Q: What does r2SCAN+rVV10 with HSE06 band edges give for tetragonal MoSi2 (001) deposited on chalcopyrite MgGeP2 (110) (remark: this method failed a lab check: a barrier's change between two metals on one substrate)?
A: The Φ_Bn is 0.97 eV and the Φ_Bp is 1.12 eV.

Q: What does r2SCAN with HSE06 band edges give for the interface between RhAs and SiGe (001) (remark: this method failed its lab check)?
A: The Φ_Bn is 0.85 eV and the Φ_Bp is 0.19 eV.